DFT results

- RhWTa$_2$ (#225): DFT-LDA second-order elastic constant C$_{44}$ 110.9 GPa, Poisson's ratio (Voigt–Reuss–Hill average) 0.333, aggregate compressional wave velocity V$_P$ 4.936 km s⁻¹, polycrystalline transverse sound velocity 2.470 km s⁻¹, θ$_D$ from elastic constants 328.8 K
- ordered Fe$_3$Al$_{0.5}$Ga$_{0.5}$Si$_2$ (#139), +1.5% uniaxial strain along [001]: r²SCAN average DOS within approximately ±0.4 eV of the Fermi level 0.575 states/eV per atom, strain energy 2.424 meV atom⁻¹, stress along the uniaxial loading direction (positive for tension) 4.856 GPa